crystal & system & theory & remark & +3/+2 transition level above the VBM of bixbyite In2O3 [eV] & +2/+1 transition level above the VBM of bixbyite In2O3 [eV] & +1/0 transition level above the VBM of bixbyite In2O3 [eV] \\
\hline
V_O + N near the interface of a-Al2O3 on bixbyite In2O3(001) & distance to interface 1: 2.4 Å, bixbyite In2O3 side & hybrid DFT (HSE06) & one site in one model; a metastable level; this method missed its lab check & 1.58 & 1.75 & 1.37 \\